DFT results

| compound | functional | Fermi-level DOS projected onto Pd 4d orbitals (per eV per Pd atom) | Fermi-level DOS projected onto Cu 3d orbitals (per eV per Cu atom) |
|---|---|---|---|
| Cu3Au-type Cu3Pd | r²SCAN | 0.17 | 0.17 |